{"formula": "first intermediate in the aqueous cleavage of the Ge-N bond of GeF3-NH2 (a cluster model of the oxidised surface of a nitride of Ge) by OH⁻", "case": "3 further explicit waters, etchant at 1 mol/L, associative path; at this point: adduct", "xc": "ωB97M-V/SMD//B3LYP-D4", "WBI of the Ge–N bond to the leaving group": 0.81, "IAO partial charge of the central Ge [e]": 1.80, "IAO atomic charge on the departing N atom [e]": -0.95, "Wiberg bond index of the newly formed Ge–O bond": 0.72}